With r2SCAN, we obtain for Sc4NiSi8 (Pmm2) a calculated energy gap of 0.00 eV.
Calculations on Y3AlTiS7 (P63) with r2SCAN yield a calculated energy gap of 0.21 eV.
With HSE06, we obtain for CsCrP2OS6 (C2) a calculated energy gap of 1.33 eV.
Measurements on Ag8SnSe6 (Pmn21) find an optical gap of 0.83 eV (β', 295 K, absorption edge). With HSE06, we obtain for beta-Ag8SnSe6 a calculated energy gap of 0.83 eV.
With r2SCAN, we obtain for CaLa2Sn5 (Cmcm) a calculated energy gap of 0.00 eV.
Calculations on KYCuSe3 (P21/m) with HSE06 yield a calculated energy gap of 0.00 eV.
With HSE06, we obtain for CaAg6O8 (Fm-3m) a calculated energy gap of 0.00 eV.
With HSE06, we obtain for CaLa7Mn8O24 (Pm) a calculated energy gap of 0.00 eV.
Calculations on Bi2WO6 (Aea2) with HSE06 yield a calculated energy gap of 3.32 eV.
With r2SCAN+U, we obtain for Cs2BaV3F12 (C2/m) a calculated energy gap of 0.00 eV.
Calculations on YAgUS4 (Imma) with HSE06 yield a calculated energy gap of 1.84 eV.
Calculations on CaNb2O6 (C2/m) with HSE06 yield a calculated energy gap of 5.27 eV.
With HSE06, we obtain for NaClO2 (C2/c) a calculated energy gap of 4.30 eV.
Calculations on CoPO4 (Cmcm) with HSE06 yield a calculated energy gap of 2.74 eV.
With r2SCAN, we obtain for SrCaY2 (P4mm) a calculated energy gap of 0.00 eV.
Calculations on C17H19ClN2S (Pc) with r2SCAN+rVV10 yield a calculated energy gap of 4.29 eV.
With HSE06, we obtain for Li4MnF7 (P-1) a calculated energy gap of 3.76 eV.
With HSE06, we obtain for Ba2SeS6 (P-1) a calculated energy gap of 2.00 eV.
With HSE06, we obtain for Ra2ZnReO6 (Fm-3m) a calculated energy gap of 1.25 eV.
With HSE06, we obtain for CoCO3 (R-3c) a calculated energy gap of 4.41 eV.
Calculations on PSe3Cl (P21) with HSE06 yield a calculated energy gap of 2.56 eV.
With HSE06, we obtain for AgMg(SO4)2 (P21/c) a calculated energy gap of 2.22 eV.
Calculations on Ag2PtF6 (P42/mnm) with HSE06 yield a calculated energy gap of 3.32 eV.
Calculations on RbAlP2Se7 (C2) with HSE06 yield a calculated energy gap of 2.40 eV.